{"formula": "rhombohedral CaC₆", "xc": "r2SCAN+rVV10", "E_f [eV atom⁻¹]": -0.07}
{"formula": "V₃NF₅", "sg": "Pmn2₁, No. 31", "xc": "DFT-r2SCAN", "E_f [eV atom⁻¹]": -2.69}